First-principles data

When a Ru substitutional on Ga (Ru_Ga) in GaN (charge +2, spin 1/2, about Cs symmetry, nucleus: Ga with 4 N at 1.92 to 2.03 Å, 3.2 Å from the atom with the most spin, mean of 2 alike) is calculated with r2SCAN on HSE06 geometries (remark: the isotropic part lacks core polarization; in a test radical the isotropic part was over 25% off the all-electron value), the ⁶⁹Ga isotropic hyperfine coupling is 7.90 MHz and the b(⁶⁹Ga) (axial hf term, A∥ = a + 2b) is 2.00 MHz.

We ran DD-PBE0 on HSE06 geometries on the Si-N pair (Si_Ga–N_As) in GaAs (charge 0, spin 1/2, about Cs symmetry, nucleus: Ga with 4 As at 2.45 to 2.48 Å, 6.7 Å from the atom with the most spin, mean of 2 alike) (remark: this charge is never the stable one; probably depends on the cell's size; rough, as it's sensitive to the k-mesh; the isotropic part lacks core polarization) and found that its ⁶⁹Ga isotropic hyperfine coupling is 107 MHz and its b(⁶⁹Ga) (axial hf term, A∥ = a + 2b) is 1.69 MHz.

We ran r2SCAN on HSE06 geometries on the F-Ca pair (F_O–Ca_Ga) in β-Ga2O3 (No. 12) (charge +1, spin 1/2, on the O site with 3 Ga at a mean 1.91 Å and the Ga site with 6 O at a mean 2.00 Å, about C1 symmetry, nucleus: Ga with 6 O at 1.94 to 2.08 Å, 4.4 Å from the atom with the most spin) (remark: the isotropic part lacks core polarization; in a test radical the isotropic part was over 25% off the all-electron value) and found that its ⁶⁹Ga isotropic hyperfine coupling is -15.3 MHz and its b(⁶⁹Ga) (axial hf term, A∥ = a + 2b) is 0.85 MHz.

We ran r2SCAN on HSE06 geometries on the vacancy-Te pair (Vac_Ga–Te_P) in GaP (charge +1, spin 3/2, about C3v symmetry, nucleus: Ga with 4 P at 2.35 to 2.37 Å, 2.36 Å from the atom with the most spin, mean of 3 alike) (remark: the ground state is unsure; the isotropic part lacks core polarization; in a test radical the isotropic part was over 25% off the all-electron value) and found that its ⁶⁹Ga isotropic hyperfine coupling is -12.3 MHz and its b(⁶⁹Ga) (axial hf term, A∥ = a + 2b) is 1.41 MHz.